Computed values

Crystal; Symmetry; Case; Method; Result
Sc2InN3; P-3m1, no. 164; neutral indium vacancy (V_In), 48-atom cell, from the pure elements; r²SCAN+rVV10; defect formation energy 5.65 eV
hafnium oxysulfide (HfOS); P213, no. 198; -; r²SCAN+rVV10; calculated minimum direct energy gap 3.982 eV
In4Te2SeS; -; sheet; PBE; E_mix (reference: In4Se3S and In4Te3S sheets of the same type) -0.191 meV/atom
(010) Bi2Sb2Se3Te3 surface; C2/m, no. 12; 8.4 Å film; PBEsol; CBM depth below vacuum 4.14 eV